Relaxed structures from a DFT study of C on Si's site near the interface of nitrided SiO2 on the polar faces of 4H-SiC

They can include metastable forms and reference structures, such as a clean host or a free molecule. Learned potentials proposed many of the starting structures, and made any amorphous part.

A periodic cell (C84H3N13O62Si121), relaxed in r2SCAN:
283
Lattice="11.0972 0 0 -0.4268 11.089 0 -0.4669 -0.38 26.8402" pbc="T T T"
C 7.967 0.687 0.539
C 2.086 2.119 0.717
C 3.089 7.354 0.714
N -0.012 0.278 0.777
C 10.071 2.98 0.802
C 1.198 4.975 0.824
C 6.223 6.505 0.771
N 4.988 1.386 0.932
N 8.327 8.643 0.86
N 5.367 9.574 0.867
N 7.036 3.589 0.974
N 4.161 4.316 0.974
N 9.109 5.734 0.991
N 2.419 10.316 0.976
C 9.57 8.769 1.128
Si -0.248 6.139 1.184
Si 7.038 10.072 1.244
Si 9.785 1.161 1.281
Si 6.657 1.89 1.348
Si 4.925 7.878 1.302
Si 1.535 0.436 1.352
Si 3.751 2.62 1.361
Si 0.745 3.286 1.411
Si 8.714 4.079 1.437
Si 5.789 4.763 1.444
Si 2.875 5.52 1.418
Si 7.939 6.921 1.447
Si 4.104 10.787 1.372
Si 1.869 8.735 1.489
C 10.713 8.894 1.74
C -0.113 6.297 3.146
C 7.164 9.998 3.147
C 9.69 1.129 3.21
C 6.716 1.847 3.243
C 4.99 7.774 3.208
C 10.254 9.191 3.233
C 1.599 0.395 3.277
C 3.724 2.602 3.264
C 0.744 3.32 3.281
C 8.816 4.066 3.303
C 5.85 4.826 3.308
C 2.87 5.569 3.284
C 7.985 7.044 3.286
C 2.027 8.53 3.316
C 4.157 10.737 3.262
Si 8.89 10.48 3.785
Si 6.297 0.135 3.871
Si 3.299 0.884 3.903
Si 0.304 1.599 3.887
Si 8.416 2.33 3.893
Si 5.432 3.083 3.905
Si 2.449 3.827 3.904
Si 10.552 4.563 3.856
Si 7.555 5.304 3.933
Si 4.573 6.059 3.905
Si 1.577 6.79 3.874
Si 9.728 7.496 3.885
Si 6.704 8.283 3.855
Si 3.738 9.017 3.9
Si 0.792 9.784 3.957
C 8.863 10.458 5.715
C 6.298 0.127 5.774
C 3.308 0.874 5.8
C 0.31 1.608 5.784
C 8.422 2.34 5.786
C 5.443 3.087 5.793
C 2.454 3.832 5.791
C 10.558 4.578 5.761
C 7.561 5.317 5.806
C 4.582 6.06 5.792
C 1.582 6.788 5.779
C 9.704 7.519 5.774
C 6.707 8.274 5.762
C 3.73 9.004 5.796
C 0.746 9.747 5.82
Si 1.596 0.384 6.418
Si 9.704 1.097 6.382
Si 6.721 1.853 6.415
Si 3.737 2.601 6.414
Si 0.74 3.338 6.393
Si 8.847 4.077 6.392
Si 5.855 4.818 6.422
Si 2.875 5.56 6.407
Si -0.119 6.294 6.404
Si 7.992 7.04 6.411
Si 5.007 7.777 6.423
Si 2.022 8.506 6.429
Si 10.131 9.246 6.406
Si 7.152 9.988 6.391
Si 4.159 10.73 6.42
C 1.596 0.367 8.293
C 9.699 1.093 8.267
C 6.715 1.856 8.305
C 3.741 2.604 8.293
C 0.742 3.338 8.281
C 8.841 4.084 8.27
C 5.856 4.818 8.31
C 2.884 5.561 8.29
C -0.124 6.303 8.283
C 7.993 7.04 8.306
C 5.006 7.772 8.313
C 2.018 8.504 8.325
C 10.127 9.252 8.302
C 7.142 9.989 8.291
C 4.153 10.726 8.315
Si -0.107 -0.111 8.934
Si 7.997 0.623 8.931
Si 5.006 1.366 8.942
Si 2.042 2.082 8.892
Si 10.103 2.831 8.86
Si 7.142 3.588 8.931
Si 4.152 4.326 8.949
Si 1.172 5.092 8.89
Si 9.278 5.799 8.929
Si 6.284 6.542 8.945
Si 8.423 8.766 8.939
Si 5.434 9.492 8.945
Si 3.299 7.274 8.96
Si 0.301 8.015 8.951
Si 2.442 10.232 8.958
C 10.095 2.831 10.713
C -0.102 -0.102 10.841
C 7.996 0.629 10.831
C 5 1.364 10.838
C 2.052 2.069 10.753
C 7.147 3.594 10.828
C 1.173 5.104 10.754
C 9.28 5.798 10.834
C 6.285 6.542 10.842
C 8.422 8.775 10.835
C 5.424 9.482 10.848
C 4.154 4.327 10.86
C 3.289 7.267 10.868
C 0.287 8.014 10.863
C 2.432 10.225 10.87
Si 0.739 3.332 11.158
Si 9.717 1.14 11.438
Si 6.708 1.87 11.444
Si 8.874 4.06 11.438
Si 7.999 7.044 11.442
Si 1.597 0.392 11.505
Si 3.712 2.599 11.468
Si 5.874 4.819 11.482
Si 2.852 5.538 11.498
Si -0.113 6.273 11.494
Si 4.995 7.749 11.498
Si 1.992 8.492 11.495
Si 10.125 9.277 11.481
Si 7.128 9.996 11.459
Si 4.149 10.723 11.468
C 0.74 3.326 12.883
C 9.732 1.168 13.339
C 6.691 1.881 13.314
C 8.005 7.054 13.308
C 7.117 10.007 13.348
C 3.695 2.608 13.378
C 8.908 4.048 13.36
C 5.912 4.829 13.399
C 2.831 5.501 13.44
C 4.975 7.721 13.422
C 1.973 8.482 13.383
C 10.117 9.309 13.393
C 4.143 10.709 13.36
C 1.598 0.414 13.498
C -0.121 6.25 13.453
Si 0.364 1.836 13.906
Si 8.413 2.357 13.93
Si 2.219 3.733 13.9
Si -0.368 4.38 13.91
Si 7.67 5.327 13.932
Si 3.689 8.98 13.941
Si 6.261 0.158 13.954
Si 3.34 0.885 14.014
Si 5.429 3.125 13.997
Si 9.682 7.579 13.967
Si 6.706 8.261 13.979
Si 8.81 10.553 13.953
Si 4.56 5.961 14.063
Si 1.573 6.729 14.101
Si 0.723 9.742 14.079
C 0.739 3.296 15.205
O 7.963 5.446 15.548
H 6.719 8.254 15.46
O 3.642 0.967 15.641
O 8.395 2.193 15.57
O 3.491 8.941 15.566
O 8.557 10.742 15.589
N 6.304 0.41 15.699
O 4.565 5.683 15.706
N 9.508 7.771 15.681
N 5.381 3.103 15.76
N 0.737 9.429 15.828
N 1.636 6.796 15.886
Si 7.926 0.758 16.202
Si 5.06 1.465 16.305
H 0.723 3.271 16.294
Si 2.135 8.442 16.309
Si 8.995 6.314 16.446
Si 5.017 4.495 16.741
O 10.369 5.445 16.724
Si -0.623 8.778 16.708
Si 0.615 6.262 17.211
O 6.129 5.163 17.73
O 0.029 7.695 17.742
O 7.911 0.883 17.78
O 3.911 3.934 17.832
O 8.232 6.757 17.771
O 2.585 8.44 17.838
O 9.744 9.693 17.826
O 4.903 1.521 17.922
Si 6.875 6.348 18.535
O 1.145 5.672 18.653
O 5.956 7.68 18.666
O 0.294 0.643 18.813
Si 3.994 2.598 18.762
O 2.514 1.997 18.988
Si 10.007 10.476 19.212
Si 7.618 0.4 19.286
O 6.033 10.344 19.327
Si 2.471 8.863 19.379
O 2.089 10.433 19.408
Si 1.719 0.744 19.584
Si 5.541 8.835 19.727
O 9.009 -0.215 19.791
O 7.415 5.833 19.964
O 3.955 8.772 19.998
O 7.403 1.751 20.145
O 10.108 6.249 20.121
Si 0.651 6.406 20.062
O 1.432 7.85 20.117
O 4.628 2.831 20.221
O -0.389 9.802 20.548
Si 8.787 5.537 20.774
O 8.917 3.908 20.878
O 6.241 8.421 21.118
O 1.381 0.866 21.179
Si 7.91 2.721 21.354
O 1.096 5.711 21.465
Si 5.122 2.639 21.746
Si 0.177 10.666 21.826
O 6.542 3.408 21.914
O 5.441 1.096 22.148
O 7.547 10.441 22.118
O 8.579 6.138 22.257
O 8.632 1.835 22.507
Si 6.579 9.207 22.472
O 10.482 0.021 22.762
O 3.975 3.147 22.75
O 1.223 9.892 22.795
Si 8.929 0.313 22.989
Si 1.27 5.819 23.064
O 5.257 9.793 23.186
O 7.319 8.191 23.445
Si 5.247 0.224 23.498
Si 7.73 6.644 23.517
O 2.361 6.944 23.459
O 1.814 4.392 23.556
O 6.392 5.744 23.704
O 3.679 0.241 23.791
O -0.05 6.192 23.922
Si 3.165 3.67 24.038
Si 2.009 10.379 24.136
O 8.562 -0.059 24.54
O 6.088 0.797 24.778
O 4.174 4.699 24.785
O 8.644 6.619 24.835
O 4.557 7.331 24.782
Si 2.96 7.56 24.819
Si 5.273 5.875 24.851
O 2.574 9.102 24.928
O 1.499 0.147 25.113
O 2.632 2.534 25.052
O -0.067 2.157 25.23
Si 10.051 5.945 25.173
O 8.22 2.277 25.346
O 9.802 4.364 25.329
Si 7.556 0.789 25.505
Si 1.412 1.655 25.699
Si 9.674 2.836 25.819
O 2.406 6.775 26.141
O 6.1 5.869 26.238
H 0.841 4.538 26.576
O -0.542 6.624 26.582

A periodic cell (C84H3N13O62Si121), relaxed in r2SCAN:
283
Lattice="11.0972 0 0 -0.4268 11.089 0 -0.4669 -0.38 26.8402" pbc="T T T"
C 8.003 0.692 0.541
C 2.002 2.035 0.707
C 6.377 6.54 0.746
C 3.251 7.302 0.694
C 10.144 2.898 0.795
C 0.057 8.08 0.849
N 5.017 1.37 0.918
C 1.207 5.085 0.868
N 5.466 9.558 0.863
N 2.472 10.241 0.942
N 7.106 3.6 0.972
N 4.2 4.284 0.969
N 9.265 5.804 1.024
N 8.596 8.821 0.988
N 10.509 10.761 0.976
Si 9.748 1.046 1.31
Si 6.694 1.892 1.349
Si 5.037 7.859 1.264
Si 7.194 10.002 1.266
Si 1.552 0.256 1.361
Si 3.759 2.574 1.353
Si 0.761 3.33 1.423
Si 8.79 4.109 1.438
Si 5.86 4.779 1.433
Si 2.946 5.518 1.424
Si 8.117 7.099 1.414
Si 1.963 8.576 1.357
Si 4.172 10.747 1.354
Si -0.173 6.273 1.5
C 10.065 9.236 1.45
C 10.133 9.223 3.086
C 1.59 0.363 3.247
C 9.695 1.116 3.212
C 6.721 1.844 3.238
C 5.005 7.762 3.188
C 2.008 8.487 3.242
C 7.146 10.018 3.186
C 4.159 10.72 3.242
C 3.721 2.579 3.25
C 0.755 3.322 3.29
C 8.843 4.071 3.302
C 5.866 4.818 3.298
C 2.892 5.555 3.292
C -0.108 6.266 3.339
C 7.992 7.041 3.282
Si 0.727 9.724 3.847
Si 8.857 10.468 3.822
Si 6.291 0.128 3.873
Si 3.299 0.855 3.881
Si 0.312 1.59 3.877
Si 8.418 2.336 3.886
Si 5.436 3.078 3.891
Si 2.463 3.817 3.908
Si 10.557 4.543 3.929
Si 7.568 5.314 3.919
Si 4.594 6.053 3.899
Si 1.603 6.775 3.912
Si 9.701 7.527 3.886
Si 6.711 8.284 3.852
Si 3.725 8.995 3.861
C 8.855 10.46 5.735
C 6.288 0.125 5.775
C 3.301 0.86 5.778
C 0.311 1.596 5.77
C 8.422 2.336 5.779
C 5.442 3.081 5.782
C 2.458 3.822 5.792
C 10.558 4.555 5.805
C 7.568 5.311 5.799
C 4.59 6.052 5.788
C 1.6 6.778 5.798
C 9.701 7.535 5.777
C 6.703 8.27 5.762
C 3.722 8.993 5.769
C 0.725 9.721 5.753
Si 1.589 0.357 6.385
Si 9.702 1.095 6.382
Si 6.717 1.847 6.41
Si 3.737 2.587 6.404
Si 0.746 3.322 6.404
Si 8.842 4.07 6.404
Si 5.862 4.812 6.415
Si 2.887 5.551 6.411
Si -0.118 6.294 6.402
Si 7.989 7.04 6.407
Si 5.004 7.773 6.412
Si 2.015 8.502 6.41
Si 10.127 9.247 6.406
Si 7.141 9.985 6.393
Si 4.152 10.717 6.406
C 1.593 0.353 8.269
C 9.699 1.092 8.265
C 6.715 1.852 8.301
C 3.742 2.592 8.285
C 0.746 3.325 8.286
C 8.836 4.077 8.277
C 5.857 4.811 8.305
C 2.887 5.552 8.291
C -0.125 6.3 8.281
C 7.992 7.035 8.303
C 5.002 7.768 8.305
C 2.014 8.503 8.312
C 10.128 9.25 8.3
C 7.138 9.984 8.291
C 4.149 10.717 8.304
Si -0.107 -0.116 8.928
Si 7.996 0.618 8.927
Si 5.006 1.356 8.934
Si 2.043 2.068 8.882
Si 10.102 2.826 8.862
Si 7.139 3.582 8.931
Si 4.153 4.317 8.944
Si 1.172 5.085 8.886
Si 9.276 5.795 8.927
Si 6.282 6.537 8.938
Si 0.301 8.012 8.947
Si 8.421 8.762 8.934
Si 5.43 9.486 8.939
Si 2.439 10.225 8.948
Si 3.296 7.27 8.95
C 2.052 2.059 10.746
C 10.094 2.827 10.713
C 1.172 5.098 10.749
C -0.101 -0.106 10.836
C 7.996 0.625 10.827
C 5 1.357 10.831
C 7.145 3.589 10.827
C 9.279 5.793 10.831
C 6.283 6.537 10.836
C 8.422 8.771 10.83
C 5.423 9.477 10.842
C 4.154 4.32 10.855
C 3.287 7.263 10.86
C 0.287 8.009 10.858
C 2.431 10.22 10.863
Si 0.74 3.325 11.152
Si 9.717 1.135 11.434
Si 6.707 1.864 11.44
Si 8.873 4.056 11.436
Si 7.998 7.04 11.437
Si 1.598 0.386 11.501
Si 3.712 2.591 11.462
Si 5.873 4.814 11.477
Si 2.852 5.533 11.49
Si -0.114 6.268 11.489
Si 4.994 7.744 11.491
Si 1.992 8.487 11.489
Si 10.126 9.272 11.476
Si 7.128 9.992 11.454
Si 4.148 10.717 11.462
C 0.742 3.321 12.877
C 9.732 1.164 13.334
C 6.691 1.877 13.31
C 8.005 7.052 13.303
C 7.117 10.003 13.343
C 3.696 2.604 13.373
C 8.908 4.045 13.357
C 5.912 4.826 13.393
C 2.831 5.497 13.432
C -0.122 6.246 13.447
C 4.975 7.717 13.414
C 1.974 8.477 13.377
C 10.119 9.305 13.389
C 4.143 10.704 13.356
C 1.599 0.409 13.495
Si 6.261 0.154 13.95
Si 0.365 1.832 13.902
Si 8.413 2.353 13.924
Si 2.22 3.729 13.894
Si -0.368 4.376 13.903
Si 7.67 5.325 13.929
Si 3.69 8.975 13.935
Si 8.811 10.548 13.948
Si 3.341 0.881 14.011
Si 5.43 3.123 13.991
Si 9.683 7.577 13.963
Si 6.705 8.257 13.973
Si 4.559 5.959 14.055
Si 1.571 6.723 14.094
Si 0.725 9.737 14.075
C 0.74 3.294 15.2
O 7.96 5.448 15.545
H 6.716 8.25 15.455
O 3.646 0.966 15.637
O 8.397 2.192 15.565
O 3.493 8.931 15.56
O 8.559 10.738 15.585
N 6.307 0.409 15.695
O 4.56 5.684 15.697
N 9.511 7.773 15.677
N 5.383 3.105 15.754
N 0.744 9.424 15.826
N 1.631 6.786 15.879
Si 7.93 0.756 16.196
Si 5.064 1.466 16.299
H 0.723 3.269 16.289
Si 2.139 8.429 16.303
Si 8.987 6.321 16.444
Si 5.016 4.499 16.734
O 10.357 5.447 16.73
Si -0.619 8.779 16.705
Si 0.611 6.258 17.207
O 6.121 5.179 17.722
O 0.032 7.694 17.738
O 7.921 0.884 17.774
O 3.914 3.938 17.827
O 8.213 6.78 17.759
O 2.598 8.406 17.832
O 9.757 9.697 17.827
O 4.911 1.525 17.916
Si 6.859 6.368 18.528
Si 3.988 2.595 18.748
O 1.143 5.67 18.65
O 5.935 7.694 18.681
O 0.258 0.67 18.823
O 2.502 1.995 18.934
Si 9.996 10.483 19.216
Si 7.609 0.397 19.274
O 2.051 10.427 19.339
O 6.009 10.36 19.308
Si 2.457 8.862 19.36
Si 1.709 0.751 19.547
Si 5.52 8.857 19.734
O 8.985 -0.243 19.788
O 7.404 5.853 19.954
O 3.933 8.801 20.005
O 7.391 1.743 20.137
O 10.101 6.252 20.102
Si 0.645 6.407 20.056
O 1.421 7.854 20.11
O 4.594 2.811 20.223
O -0.386 9.826 20.555
O 8.897 3.91 20.835
Si 8.779 5.54 20.75
O 6.224 8.476 21.13
O 1.425 0.877 21.151
Si 7.893 2.73 21.331
O 1.081 5.716 21.465
Si 5.099 2.642 21.747
Si 0.206 10.696 21.816
O 6.522 3.41 21.892
O 5.419 1.104 22.171
O 8.576 6.12 22.239
O 7.585 10.459 22.155
O 8.633 1.869 22.492
Si 6.603 9.231 22.491
O 10.521 0.086 22.749
O 3.951 3.162 22.748
O 1.258 9.928 22.784
Si 8.966 0.361 22.99
Si 1.251 5.839 23.065
O 5.304 9.826 23.244
O 2.371 6.943 23.444
O 7.346 8.182 23.424
Si 5.276 0.255 23.542
Si 7.706 6.621 23.485
O 1.788 4.411 23.576
O 6.347 5.749 23.643
O 3.715 0.244 23.881
O -0.071 6.246 23.903
Si 3.151 3.696 24.039
Si 2.023 10.381 24.148
O 8.636 0.038 24.559
O 6.146 0.873 24.783
O 4.168 4.715 24.782
Si 5.279 5.882 24.839
O 8.571 6.532 24.825
O 4.574 7.345 24.779
Si 2.974 7.551 24.807
O 2.555 9.086 24.929
O 1.478 0.155 25.101
O 2.636 2.555 25.068
O -0.057 2.209 25.187
Si 10.061 6.128 25.205
O 8.267 2.389 25.352
Si 7.613 0.876 25.511
O 9.964 4.517 25.511
Si 1.407 1.671 25.669
Si 9.731 2.94 25.826
O 2.445 6.736 26.12
O 6.138 5.838 26.203
O -0.53 7.305 26.273
H 0.783 4.71 26.618

A periodic cell (C84H3N13O62Si121, charge +1, net moment 1 μB), relaxed in r2SCAN:
283
Lattice="11.0972 0 0 -0.4268 11.089 0 -0.4669 -0.38 26.8402" pbc="T T T"
C 7.966 0.68 0.539
N -0.003 0.266 0.737
C 2.06 2.094 0.707
C 3.092 7.344 0.698
C 10.086 2.95 0.791
C 1.206 4.957 0.809
C 6.228 6.497 0.755
N 8.315 8.668 0.846
N 4.988 1.384 0.926
N 5.364 9.574 0.863
N 7.036 3.581 0.966
N 4.154 4.302 0.964
N 9.115 5.716 0.984
N 2.44 10.315 0.969
C 9.533 8.902 1.115
Si -0.238 6.106 1.174
Si 9.724 1.173 1.303
Si 4.929 7.87 1.294
Si 7.018 10.071 1.254
Si 1.598 0.413 1.382
Si 6.651 1.89 1.352
Si 3.747 2.611 1.361
Si 0.75 3.282 1.415
Si 8.708 4.065 1.433
Si 5.786 4.756 1.438
Si 2.877 5.513 1.413
Si 7.942 6.906 1.437
Si 4.123 10.789 1.375
Si 1.906 8.731 1.485
C 10.677 9.047 1.742
C -0.113 6.314 3.12
C 9.691 1.119 3.204
C 6.714 1.845 3.241
C 4.987 7.773 3.199
C 10.242 9.222 3.243
C 7.158 10 3.15
C 1.594 0.392 3.273
C 3.719 2.599 3.257
C 0.743 3.322 3.276
C 8.817 4.062 3.292
C 5.848 4.824 3.298
C 2.868 5.567 3.275
C 7.987 7.048 3.27
C 2.022 8.532 3.307
C 4.156 10.737 3.259
Si 8.874 10.479 3.816
Si 6.292 0.136 3.88
Si 3.304 0.883 3.91
Si 0.304 1.605 3.895
Si 8.41 2.332 3.897
Si 5.429 3.084 3.906
Si 2.449 3.829 3.906
Si 10.549 4.569 3.852
Si 7.553 5.303 3.928
Si 4.571 6.058 3.903
Si 1.579 6.79 3.87
Si 9.725 7.505 3.876
Si 6.7 8.281 3.856
Si 3.74 9.016 3.902
Si 0.79 9.78 3.971
C 10.557 4.583 5.75
C 8.856 10.463 5.725
C 6.294 0.127 5.774
C 3.304 0.874 5.796
C 0.307 1.607 5.779
C 8.422 2.34 5.78
C 5.441 3.088 5.788
C 2.453 3.832 5.785
C 7.56 5.318 5.796
C 4.58 6.06 5.785
C 1.581 6.789 5.769
C 9.704 7.525 5.761
C 6.705 8.274 5.756
C 3.728 9.004 5.791
C 0.746 9.749 5.822
Si 1.595 0.385 6.426
Si 9.7 1.1 6.392
Si 6.718 1.854 6.419
Si 3.736 2.603 6.418
Si 0.739 3.342 6.395
Si 8.846 4.081 6.392
Si 5.854 4.82 6.423
Si 2.874 5.562 6.408
Si -0.12 6.299 6.402
Si 7.991 7.042 6.41
Si 5.006 7.776 6.425
Si 2.022 8.505 6.434
Si 10.128 9.248 6.413
Si 7.145 9.988 6.4
Si 4.156 10.729 6.426
C 1.594 0.369 8.292
C 9.697 1.095 8.267
C 6.714 1.857 8.302
C 3.74 2.605 8.29
C 0.74 3.34 8.275
C 8.839 4.086 8.264
C 5.855 4.819 8.306
C 2.883 5.562 8.285
C -0.126 6.305 8.276
C 7.992 7.041 8.3
C 5.004 7.773 8.309
C 2.016 8.505 8.323
C 10.125 9.253 8.3
C 7.139 9.989 8.291
C 4.151 10.726 8.313
Si -0.109 -0.11 8.939
Si 7.994 0.624 8.935
Si 5.004 1.367 8.945
Si 2.041 2.084 8.894
Si 10.102 2.834 8.863
Si 7.141 3.59 8.932
Si 1.17 5.094 8.89
Si 9.277 5.801 8.93
Si 6.283 6.543 8.946
Si 8.42 8.767 8.942
Si 5.431 9.492 8.949
Si 4.15 4.328 8.95
Si 3.298 7.274 8.963
Si 0.3 8.016 8.954
Si 2.44 10.233 8.962
C 10.093 2.832 10.711
C -0.103 -0.102 10.84
C 7.994 0.63 10.829
C 4.998 1.365 10.836
C 2.05 2.07 10.751
C 7.146 3.595 10.825
C 1.172 5.105 10.751
C 9.279 5.798 10.831
C 6.284 6.542 10.839
C 8.421 8.775 10.833
C 5.422 9.482 10.846
C 4.153 4.328 10.857
C 3.287 7.268 10.866
C 0.286 8.014 10.86
C 2.431 10.226 10.868
Si 0.737 3.334 11.159
Si 9.715 1.141 11.441
Si 6.707 1.871 11.446
Si 8.873 4.061 11.441
Si 7.997 7.044 11.444
Si 1.596 0.393 11.509
Si 3.71 2.6 11.47
Si 5.873 4.82 11.484
Si 2.851 5.539 11.5
Si -0.114 6.274 11.496
Si 4.994 7.749 11.501
Si 1.991 8.492 11.497
Si 10.124 9.277 11.484
Si 7.126 9.996 11.462
Si 4.147 10.724 11.47
C 0.739 3.327 12.883
C 9.731 1.169 13.338
C 6.69 1.882 13.313
C 8.004 7.055 13.307
C 7.115 10.007 13.347
C 3.694 2.609 13.377
C 8.907 4.048 13.358
C 5.911 4.829 13.397
C 2.83 5.502 13.438
C 4.974 7.722 13.421
C 1.972 8.482 13.381
C 10.116 9.309 13.393
C 4.142 10.71 13.359
C 1.597 0.414 13.497
C -0.122 6.25 13.451
Si 0.363 1.837 13.907
Si 8.412 2.357 13.932
Si 2.218 3.733 13.9
Si -0.369 4.38 13.911
Si 7.669 5.327 13.933
Si 3.688 8.981 13.942
Si 6.26 0.159 13.956
Si 3.339 0.886 14.015
Si 5.428 3.126 13.999
Si 9.681 7.579 13.969
Si 6.705 8.261 13.98
Si 8.808 10.553 13.954
Si 4.559 5.962 14.065
Si 1.572 6.73 14.102
Si 0.721 9.742 14.081
C 0.739 3.296 15.204
O 7.963 5.445 15.548
H 6.718 8.255 15.461
O 3.641 0.967 15.64
O 8.394 2.193 15.571
O 3.489 8.943 15.565
O 8.556 10.741 15.589
N 6.304 0.41 15.699
O 4.566 5.684 15.706
N 9.506 7.769 15.681
N 5.38 3.103 15.76
N 0.734 9.43 15.828
N 1.638 6.798 15.886
Si 7.926 0.758 16.204
Si 5.059 1.465 16.305
H 0.723 3.27 16.293
Si 2.134 8.445 16.311
Si 8.996 6.31 16.447
Si 5.018 4.495 16.743
O 10.373 5.443 16.719
Si -0.626 8.777 16.709
Si 0.617 6.262 17.21
O 6.13 5.16 17.733
O 0.03 7.694 17.742
O 7.912 0.88 17.783
O 3.91 3.934 17.833
O 8.238 6.747 17.776
O 2.584 8.447 17.84
O 9.737 9.69 17.828
O 4.902 1.52 17.922
Si 6.878 6.344 18.538
O 1.147 5.672 18.653
O 5.964 7.678 18.67
O 0.303 0.633 18.813
Si 3.995 2.598 18.762
O 2.517 1.998 19.001
Si 10.008 10.473 19.21
Si 7.623 0.398 19.289
O 6.04 10.341 19.338
Si 2.477 8.861 19.383
O 2.099 10.432 19.427
Si 1.724 0.741 19.589
Si 5.546 8.83 19.73
O 9.016 -0.207 19.8
O 7.416 5.832 19.972
O 3.961 8.764 20.002
O 10.11 6.25 20.12
Si 0.653 6.407 20.058
O 1.439 7.846 20.122
O 7.404 1.747 20.153
O 4.635 2.833 20.221
O -0.391 9.792 20.547
Si 8.792 5.537 20.773
O 8.921 3.909 20.887
O 6.242 8.415 21.126
O 1.376 0.862 21.185
Si 7.915 2.719 21.356
O 1.088 5.71 21.469
Si 5.127 2.633 21.741
Si 0.178 10.655 21.82
O 6.547 3.396 21.93
O 5.434 1.087 22.148
O 7.54 10.445 22.129
O 8.597 6.137 22.263
O 8.645 1.836 22.513
Si 6.581 9.202 22.475
O 10.489 0.003 22.772
O 3.977 3.138 22.751
O 1.225 9.881 22.794
Si 8.938 0.312 22.983
Si 1.275 5.818 23.061
O 5.26 9.784 23.201
Si 5.244 0.217 23.494
Si 7.741 6.647 23.513
O 2.381 6.933 23.452
O 7.332 8.195 23.454
O 1.811 4.39 23.563
O 6.399 5.749 23.699
O 3.68 0.232 23.808
Si 3.169 3.671 24.029
O -0.027 6.206 23.95
Si 2.01 10.364 24.13
O 8.577 -0.044 24.547
O 6.084 0.797 24.781
O 4.177 4.699 24.783
Si 5.279 5.872 24.84
O 8.648 6.614 24.844
O 4.563 7.33 24.806
Si 2.965 7.553 24.813
O 2.563 9.089 24.938
O 1.5 0.134 25.117
O 2.635 2.539 25.058
O -0.072 2.137 25.222
Si 10.061 5.959 25.183
O 8.211 2.293 25.353
O 9.828 4.372 25.358
Si 7.552 0.797 25.487
Si 1.418 1.649 25.671
Si 9.677 2.836 25.799
O 2.404 6.762 26.136
O 6.109 5.852 26.231
H 0.847 4.52 26.561
O -0.55 6.64 26.612
